{"compound": "one Zn atom on free-standing monolayer 1H-TaS2 with two S vacancies, one in each face and as close as they can be", "method": "rev-vdW-DF2", "remark": "the same calculation in r2SCAN+rVV10 missed its lab check", "E_sheet + E_free atom − E_sheet+atom at the most stable site [eV]": 1.43, "transition-state energy for penetration relative to the free atom [eV]": 0.01, "energy at the most stable site relative to bulk Zn [eV]": -0.33, "transition-state energy for passing through the sheet, relative to bulk Zn [eV]": 1.12, "most favorable site energy, adatom on the perfect sheet as reference [eV]": -0.64, "energy at the through-sheet saddle point with respect to an adatom on the defect-free sheet [eV]": 0.80}
{"compound": "single platinum atom on free-standing graphene with a divacancy whose 4 rim atoms alternate N, O, N, ...", "method": "r2SCAN+rVV10", "remark": "this method missed its lab check", "E_sheet + E_free atom − E_sheet+atom at the most stable site [eV]": 3.31, "transition-state energy for penetration relative to the free atom [eV]": -2.05, "energy at the most stable site relative to bulk Pt [eV]": 2.80, "transition-state energy for passing through the sheet, relative to bulk Pt [eV]": 4.06, "most favorable site energy, adatom on the perfect sheet as reference [eV]": -1.56, "energy at the through-sheet saddle point with respect to an adatom on the defect-free sheet [eV]": -0.30}
{"compound": "single Pt adatom on free-standing pristine monolayer 1H-MoS2 under 2% biaxial tensile strain", "method": "HSE06+rVV10 on r2SCAN+rVV10 geometries", "remark": "the same calculation in r2SCAN+rVV10 missed its lab check", "E_sheet + E_free atom − E_sheet+atom at the most stable site [eV]": 3.02, "transition-state energy for penetration relative to the free atom [eV]": -0.37}
{"compound": "Sb single atom on defective free-standing 1H-MoSe2 monolayer with a seven-atom vacancy (1 Mo + its 6 Se neighbours)", "method": "rev-vdW-DF2 on r2SCAN+rVV10 geometries", "remark": "the same calculation in r2SCAN+rVV10 missed its lab check; the empty opening is metastable", "E_sheet + E_free atom − E_sheet+atom at the most stable site [eV]": 6.48, "most favorable site energy, adatom on the perfect sheet as reference [eV]": -6.13}
{"compound": "one Cr atom on free-standing graphene with a V_1 defect (single C vacancy)", "method": "r2SCAN+rVV10", "remark": "this method missed its lab check", "E_sheet + E_free atom − E_sheet+atom at the most stable site [eV]": 5.96, "transition-state energy for penetration relative to the free atom [eV]": -2.66, "energy at the most stable site relative to bulk Cr [eV]": -2.21, "transition-state energy for passing through the sheet, relative to bulk Cr [eV]": 1.09, "most favorable site energy, adatom on the perfect sheet as reference [eV]": -5.54, "energy at the through-sheet saddle point with respect to an adatom on the defect-free sheet [eV]": -2.24}
{"compound": "Cu", "space_group": "Fm-3m", "system": "pair of Cl atoms, each substituting for Cu,, 108-site supercell, pair separation 3.19 Å, lattice-site separation 3.57 Å, 4 common host neighbors", "method": "PBEsol on rescaled r2SCAN geometries", "remark": "the same calculation in r2SCAN missed its lab check on indium's pairs in Cu and Ag; the interaction reaches far, so further shells and periodic images may matter", "E_b (positive if bound) [eV]": 0.284}
{"compound": "single Sb atom on freestanding graphene containing a 21.8° tilt grain boundary composed of 5-7 rings", "method": "RPBE on r2SCAN+rVV10 geometries", "remark": "the same calculation in r2SCAN+rVV10 missed its lab check", "E_sheet + E_free atom − E_sheet+atom at the most stable site [eV]": -0.09, "transition-state energy for penetration relative to the free atom [eV]": 7.64, "most favorable site energy, adatom on the perfect sheet as reference [eV]": 0.01, "energy at the through-sheet saddle point with respect to an adatom on the defect-free sheet [eV]": 7.55}
{"compound": "single Ta adatom on a free-standing pristine 1T-PtSe2 monolayer", "method": "r2SCAN+rVV10", "remark": "this method missed its lab check; may not be converged", "E_sheet + E_free atom − E_sheet+atom at the most stable site [eV]": 7.39, "transition-state energy for penetration relative to the free atom [eV]": -6.14, "energy at the most stable site relative to bulk Ta [eV]": 0.91, "transition-state energy for passing through the sheet, relative to bulk Ta [eV]": 2.16}
{"compound": "Pd adatom on a free-standing h-BN monolayer with a 21.8° 5-7 grain boundary with B-B bonds", "method": "rev-vdW-DF2 on r2SCAN+rVV10 geometries", "remark": "the same calculation in r2SCAN+rVV10 missed its lab check", "E_sheet + E_free atom − E_sheet+atom at the most stable site [eV]": 1.84, "transition-state energy for penetration relative to the free atom [eV]": 1.87, "most favorable site energy, adatom on the perfect sheet as reference [eV]": -0.74, "energy at the through-sheet saddle point with respect to an adatom on the defect-free sheet [eV]": 2.98}
{"compound": "isolated Pt atom on defective free-standing ML 1H-WSe2 (one V_Se, upper Se sublayer)", "method": "r2SCAN+rVV10", "remark": "this method missed its lab check", "E_sheet + E_free atom − E_sheet+atom at the most stable site [eV]": 6.10, "transition-state energy for penetration relative to the free atom [eV]": -1.09, "energy at the most stable site relative to bulk Pt [eV]": 0.01, "transition-state energy for passing through the sheet, relative to bulk Pt [eV]": 5.02, "most favorable site energy, adatom on the perfect sheet as reference [eV]": -3.41, "energy at the through-sheet saddle point with respect to an adatom on the defect-free sheet [eV]": 1.60}
{"compound": "Zn adatom on freestanding N-doped divacancy graphene with 4 N atoms substituted at the vacancy edge", "method": "HSE06+rVV10 on r2SCAN+rVV10 geometries", "remark": "the same calculation in r2SCAN+rVV10 missed its lab check", "E_sheet + E_free atom − E_sheet+atom at the most stable site [eV]": 4.07, "most favorable site energy, adatom on the perfect sheet as reference [eV]": -3.92}
{"compound": "single Li atom on freestanding monolayer 1H-MoSe2 with a V_Mo defect", "method": "rev-vdW-DF2 on r2SCAN+rVV10 geometries", "remark": "the same calculation in r2SCAN+rVV10 missed its lab check", "E_sheet + E_free atom − E_sheet+atom at the most stable site [eV]": 3.84, "most favorable site energy, adatom on the perfect sheet as reference [eV]": -2.44}
{"compound": "single Cu adatom on a free-standing pristine 1H-WS2 monolayer", "method": "r2SCAN+rVV10", "remark": "this method missed its lab check", "E_sheet + E_free atom − E_sheet+atom at the most stable site [eV]": 1.45, "transition-state energy for penetration relative to the free atom [eV]": 3.02, "energy at the most stable site relative to bulk Cu [eV]": 2.69, "transition-state energy for passing through the sheet, relative to bulk Cu [eV]": 7.16}
{"compound": "single Zn atom on freestanding 1T-ZrS2 monolayer with one S vacancy in the top S layer", "method": "RPBE on r2SCAN+rVV10 geometries", "remark": "the same calculation in r2SCAN+rVV10 missed its lab check", "E_sheet + E_free atom − E_sheet+atom at the most stable site [eV]": 0.39, "transition-state energy for penetration relative to the free atom [eV]": 1.65, "most favorable site energy, adatom on the perfect sheet as reference [eV]": -0.79, "energy at the through-sheet saddle point with respect to an adatom on the defect-free sheet [eV]": 1.26}
{"compound": "W single atom on defective free-standing 1H-MoS2 monolayer with a seven-atom vacancy (1 Mo + its 6 S neighbours)", "method": "RPBE on r2SCAN+rVV10 geometries", "remark": "the same calculation in r2SCAN+rVV10 missed its lab check; includes a lasting relaxation of the sheet; the empty opening is metastable; a lower state that displaces an atom of the sheet isn't counted", "E_sheet + E_free atom − E_sheet+atom at the most stable site [eV]": 8.29, "most favorable site energy, adatom on the perfect sheet as reference [eV]": -6.98}
{"compound": "Al", "space_group": "Fm-3m", "system": "H-O pair (interstitial H and interstitial O), 108-site supercell, 2.22 Å apart, sharing 2 host neighbours, H beside 4 Al, O beside 4 Al", "method": "PBEsol on rescaled r2SCAN geometries", "remark": "not checked against measurements; takes r2SCAN's k-mesh correction, which is too large for this functional", "E_b (positive if bound) [eV]": 0.108}
{"compound": "CuAl2", "space_group": "I4/mcm", "system": "pair of hydrogen and oxygen interstitials, solutes separated by 4.39 Å in a θ-phase supercell of 96 sites, no host atom adjacent to both, 2 Al next to H and 4 Al next to O", "method": "RPBE on rescaled r2SCAN geometries", "remark": "not checked against measurements", "E_b (positive if bound) [eV]": 0.029}
{"compound": "single Ru adatom on a free-standing pristine 1H-MoS2 monolayer", "method": "rev-vdW-DF2 on r2SCAN+rVV10 geometries", "remark": "the same calculation in r2SCAN+rVV10 missed its lab check", "E_sheet + E_free atom − E_sheet+atom at the most stable site [eV]": 3.20, "transition-state energy for penetration relative to the free atom [eV]": -0.12}
{"compound": "one Ir atom on free-standing monolayer 1H-MoSe2 with one Se vacancy in the upper face", "method": "rev-vdW-DF2 on r2SCAN+rVV10 geometries", "remark": "the same calculation in r2SCAN+rVV10 missed its lab check", "E_sheet + E_free atom − E_sheet+atom at the most stable site [eV]": 5.94, "transition-state energy for penetration relative to the free atom [eV]": -2.78, "most favorable site energy, adatom on the perfect sheet as reference [eV]": -2.78, "energy at the through-sheet saddle point with respect to an adatom on the defect-free sheet [eV]": 0.38}
{"compound": "one In atom on a free-standing trigonal-prismatic (1H) MoSe2 monolayer with two adjacent Se top-bottom pairs missing", "method": "r2SCAN+rVV10", "remark": "this method missed its lab check", "E_sheet + E_free atom − E_sheet+atom at the most stable site [eV]": 2.74, "transition-state energy for penetration relative to the free atom [eV]": -2.13, "energy at the most stable site relative to bulk In [eV]": -0.10, "transition-state energy for passing through the sheet, relative to bulk In [eV]": 0.52, "most favorable site energy, adatom on the perfect sheet as reference [eV]": -1.53, "energy at the through-sheet saddle point with respect to an adatom on the defect-free sheet [eV]": -0.92}
{"compound": "single H atom on a pristine freestanding h-BN monolayer", "method": "HSE06-D3(BJ) on r2SCAN+rVV10 geometries", "remark": "barely checked against measurements", "E_bind at the global-minimum site (free-atom reference, bound states positive) [eV]": 0.03, "energy relative to ½ H2 (at its deepest site) [eV]": 2.23}
{"compound": "single manganese adatom on a suspended hexagonal SiO2 bilayer without defects", "method": "rev-vdW-DF2 on r2SCAN+rVV10 geometries", "remark": "the same calculation in r2SCAN+rVV10 missed its lab check", "E_sheet + E_free atom − E_sheet+atom at the most stable site [eV]": 0.13, "transition-state energy for penetration relative to the free atom [eV]": 0.87}
{"compound": "single Zn atom on freestanding 1T-PtSe2 monolayer with one Se vacancy in the top Se layer", "method": "r2SCAN+rVV10", "remark": "this method missed its lab check", "E_sheet + E_free atom − E_sheet+atom at the most stable site [eV]": 1.98, "transition-state energy for penetration relative to the free atom [eV]": -0.39, "energy at the most stable site relative to bulk Zn [eV]": -0.30, "transition-state energy for passing through the sheet, relative to bulk Zn [eV]": 1.29, "most favorable site energy, adatom on the perfect sheet as reference [eV]": -1.70, "energy at the through-sheet saddle point with respect to an adatom on the defect-free sheet [eV]": -0.11}
{"compound": "one Ru atom on substrate-free graphene with a V_6 hole (one C6 ring removed) and one H attached to each of its 6 rim atoms", "method": "r2SCAN+rVV10", "remark": "this method missed its lab check; a lower state that displaces an atom of the sheet isn't counted; a site away from the opening is lower", "E_sheet + E_free atom − E_sheet+atom at the most stable site [eV]": 1.72, "energy at the most stable site relative to bulk Ru [eV]": 4.95, "most favorable site energy, adatom on the perfect sheet as reference [eV]": -0.28}
{"compound": "one Mo atom on free-standing monolayer 1H-TaS2 with one S vacancy in the upper face", "method": "RPBE on rev-vdW-DF2 geometries", "remark": "the same calculation in r2SCAN+rVV10 missed its lab check", "E_sheet + E_free atom − E_sheet+atom at the most stable site [eV]": 3.91, "transition-state energy for penetration relative to the free atom [eV]": -1.62, "most favorable site energy, adatom on the perfect sheet as reference [eV]": -0.06, "energy at the through-sheet saddle point with respect to an adatom on the defect-free sheet [eV]": 2.23}
{"compound": "one Y atom on freestanding single-layer h-BN with an isolated N monovacancy", "method": "HSE06+rVV10 on r2SCAN+rVV10 geometries", "remark": "the same calculation in r2SCAN+rVV10 missed its lab check", "E_sheet + E_free atom − E_sheet+atom at the most stable site [eV]": 2.44, "most favorable site energy, adatom on the perfect sheet as reference [eV]": -1.92}
{"compound": "single Rh adatom on a free-standing pristine 1H-TaS2 monolayer", "method": "r2SCAN+rVV10 on rev-vdW-DF2 geometries", "remark": "this method missed its lab check; noisy, as this method makes the sheet falsely magnetic", "E_sheet + E_free atom − E_sheet+atom at the most stable site [eV]": 4.44, "transition-state energy for penetration relative to the free atom [eV]": -1.54}
{"compound": "one Se atom on free-standing graphene with a six-atom hole (one ring) whose 6 rim atoms are replaced by N", "method": "HSE06-D3(BJ) on r2SCAN+rVV10 geometries", "remark": "barely checked against measurements", "E_bind at the global-minimum site (free-atom reference, bound states positive) [eV]": 1.48}
{"compound": "single Cd atom on freestanding monolayer 1H-MoSe2 with a V_Mo defect", "method": "rev-vdW-DF2 on r2SCAN+rVV10 geometries", "remark": "the same calculation in r2SCAN+rVV10 missed its lab check", "E_sheet + E_free atom − E_sheet+atom at the most stable site [eV]": 1.73, "most favorable site energy, adatom on the perfect sheet as reference [eV]": -1.56}
{"compound": "one Ag atom on free-standing 1H-MoS2 single layer with one column of S (upper and lower) substituted by O", "method": "r2SCAN+rVV10", "remark": "this method missed its lab check", "E_sheet + E_free atom − E_sheet+atom at the most stable site [eV]": 0.89, "transition-state energy for penetration relative to the free atom [eV]": 5.04, "energy at the most stable site relative to bulk Ag [eV]": 2.27, "transition-state energy for passing through the sheet, relative to bulk Ag [eV]": 8.21, "most favorable site energy, adatom on the perfect sheet as reference [eV]": -0.02, "energy at the through-sheet saddle point with respect to an adatom on the defect-free sheet [eV]": 5.91}
{"compound": "one Sb atom on free-standing monolayer 1T-HfSe2 with one Se vacancy in the upper face", "method": "r2SCAN+rVV10", "remark": "this method missed its lab check; may not be converged", "E_sheet + E_free atom − E_sheet+atom at the most stable site [eV]": 3.44, "transition-state energy for penetration relative to the free atom [eV]": 0.69, "energy at the most stable site relative to bulk Sb [eV]": -0.65, "transition-state energy for passing through the sheet, relative to bulk Sb [eV]": 3.48, "most favorable site energy, adatom on the perfect sheet as reference [eV]": -3.08, "energy at the through-sheet saddle point with respect to an adatom on the defect-free sheet [eV]": 1.05}
{"compound": "one Sr atom on free-standing monolayer h-BN with a 21.8° tilt boundary of pentagons and heptagons, with B-B bonds", "method": "rev-vdW-DF2 on r2SCAN+rVV10 geometries", "remark": "the same calculation in r2SCAN+rVV10 missed its lab check", "E_sheet + E_free atom − E_sheet+atom at the most stable site [eV]": 0.45, "transition-state energy for penetration relative to the free atom [eV]": 6.13, "most favorable site energy, adatom on the perfect sheet as reference [eV]": -0.22, "energy at the through-sheet saddle point with respect to an adatom on the defect-free sheet [eV]": 6.35}